Calculated properties

crystal & symmetry & case & functional & remark & result \\
\hline
tetragonal Al2SbAs & P-4m2 & Br_Sb center, atomically ordered alloy & r2SCAN+rVV10 with HSE06 band edges & a further charge may be stable & maximum stable charge state 2 e; lower end of the stable charge-state range 0.00 e \\
monoclinic Al7InN8 & Cm & Na_Al center, ordered alloy, Wyckoff position 2a, coordinated by 4 N at an average distance of 1.91 Å & HSE & a further charge may be stable & maximum stable charge state 1 e; lower end of the stable charge-state range -2 e \\
monoclinic Al7BN8 & Cm & Re_Al center, ordered-alloy cell, site 4b, N coordination number 4, mean interatomic distance to these N atoms 1.90 Å & HSE & - & maximum stable charge state 4 e \\
triclinic Ge4SeS3 & P-1 & C_Ge center, ordered alloy, 2i site coordinated by 2 S and 1 Se, mean distance 2.47 Å & DD-RSH-CAM & - & maximum stable charge state 2 e \\
cubic Zn3MgSe4 & P-43m & Er_Zn center, atomically ordered alloy & HSE & this method missed its lab check & maximum stable charge state 1 e; lower end of the stable charge-state range 0.00 e \\
HfSiO4 & I41/amd & interstitial Fe & HSE & a lower state may be missing; this method missed its lab check & maximum stable charge state 3 e; lower end of the stable charge-state range -2 e \\
tetragonal ZnMgSe2 & P-4m2 & Ar_i center, atomically ordered alloy & r2SCAN+rVV10 with HSE06 band edges & the carriers may be the host's own; a lower state may be missing & maximum stable charge state 2 e; lower end of the stable charge-state range 0.00 e \\
Al4Sb3As & P-43m & Cl on Sb's site, an ordered alloy & DD-RSH-CAM & - & maximum stable charge state 2 e; lower end of the stable charge-state range 0.00 e \\
antiferroelectric ZrPbO3 & - & K_Pb center, 4h lattice site, first shell of 8 O atoms, mean neighbour separation 2.73 Å & DD-RSH-CAM & a further charge may be stable; this method missed its lab check & maximum stable charge state 1 e; lower end of the stable charge-state range -1 e \\
GaAl3P4 & P-43m & Ir on Al's site, an ordered alloy & HSE & - & maximum stable charge state 2 e \\
InAlP2 & P-4m2 & Bi on P's site & HSE & - & maximum stable charge state 1 e; lower end of the stable charge-state range 0.00 e \\
cubic Al8SbAs7 & F-43m & C_i center, atomically ordered alloy & DD-RSH-CAM & a lower state may be missing; this method missed its lab check & maximum stable charge state 1 e \\
rhombohedral Sb2Te3 & - & Li_Sb center & HSE & a further charge may be stable; this method missed its lab check & maximum stable charge state 0.00 e; lower end of the stable charge-state range -2 e \\
tellurobismuthite (Bi2Te3) & - & Fe_i center & HSE & a lower state may be missing; a further charge may be stable; this method missed its lab check & maximum stable charge state 2 e; lower end of the stable charge-state range 0.00 e \\
cubic SrTiO3 & Pm-3m & interstitial Ag & HSE & a further charge may be stable; a lower state may be missing; this method missed its lab check & maximum stable charge state 3 e; lower end of the stable charge-state range 0.00 e \\
HfO2 & P42/nmc & Cd on Hf's site & r2SCAN with HSE06 band edges & a further charge may be stable & maximum stable charge state 0.00 e; lower end of the stable charge-state range -2 e \\
zinc-blende CdTe & - & Pd_Cd center & HSE & - & maximum stable charge state 1 e \\
2H-MoSe2 & P6_3/mmc & Li_i center & HSE & a lower state may be missing; this method missed its lab check & maximum stable charge state 1 e; lower end of the stable charge-state range 0.00 e \\
tetragonal TiPbO3 & - & Re_Ti center & DD-RSH-CAM & - & maximum stable charge state 3 e; lower end of the stable charge-state range 0.00 e \\
cubic CdMg3Te4 & P-43m & Y_Mg center, atomically ordered alloy & DD-RSH-CAM & the carriers may be the host's own; this method missed its lab check & maximum stable charge state 1 e \\
cubic AlGa3P4 & P-43m & La_Ga center, atomically ordered alloy & DD-RSH-CAM & a charge may not be stable & maximum stable charge state 1 e; lower end of the stable charge-state range 0.00 e \\
stibnite Sb2S3 & - & Pd_i center & r2SCAN+rVV10 with HSE06 band edges & a lower state may be missing; a further charge may be stable & maximum stable charge state 4 e; lower end of the stable charge-state range -2 e \\
BiSbTe3 & P2/m & As on Te's site, an ordered alloy, on the 2n site with 1 Sb + 2 Bi neighbours at a mean 3.04 Å & DD-RSH-CAM & this method missed its lab check & maximum stable charge state 0.00 e; lower end of the stable charge-state range -1 e \\
zinc-blende ZnSe & F-43m & Pt_i center & r2SCAN with HSE06 band edges & a lower state may be missing; a further charge may be stable; a charge may not be stable & maximum stable charge state 2 e \\
rock-salt PbSe & Fm-3m & Na_Pb center & r2SCAN+rVV10 with HSE06 band edges & this method missed its lab check & maximum stable charge state 0.00 e; lower end of the stable charge-state range -1 e \\
3R-MoS2 & R3m & interstitial Au & HSE & a lower state may be missing; this method missed its lab check & maximum stable charge state 1 e; lower end of the stable charge-state range 0.00 e \\
hexagonal La2O3 & - & Cu_La center & r2SCAN with HSE06 band edges & the carriers may be the host's own; a charge may not be stable; a further charge may be stable; this method missed its lab check & maximum stable charge state 4 e \\
tetragonal TiBaO3 & - & Ce_Ba center & DD-RSH-CAM & the perfect host is probably unstable at 0 K; a further charge may be stable; not checked against measurements & maximum stable charge state 2 e; lower end of the stable charge-state range 0.00 e \\
fluorite CaF2 & - & Cl_i center & r2SCAN with HSE06 band edges & a lower state may be missing; the guest may have taken a host atom's site; a further charge may be stable; the carriers may be the host's own; a charge may not be stable & maximum stable charge state 3 e \\
Bi3SbTe6 & R-3m & interstitial As, an ordered alloy & HSE & a lower state may be missing; a further charge may be stable; this method missed its lab check & maximum stable charge state 3 e; lower end of the stable charge-state range -1 e \\
rutile GeO2 & P4_2/mnm & Bi_Ge center & HSE & this method missed its lab check & maximum stable charge state 1 e; lower end of the stable charge-state range -1 e \\
AlSb & F-43m & interstitial Pt & DD-RSH-CAM & a lower state may be missing; a charge may not be stable; a further charge may be stable; this method missed its lab check & maximum stable charge state 0.00 e; lower end of the stable charge-state range -2 e \\